Calculated properties

According to r²SCAN on HSE06 geometries, Mn(Ga) in α-gallium mononitride (charge +2, spin 1, about C3v symmetry, nucleus: Ga with 4 N at 1.92 to 2.05 Å, 3.21 Å from the atom with the most spin, mean of 9 alike) has a quadrupole coupling eQVzz/h of ⁶⁹Ga of 29.4 MHz and a net spin on the atom (in its Voronoi cell) of 0.009 electrons.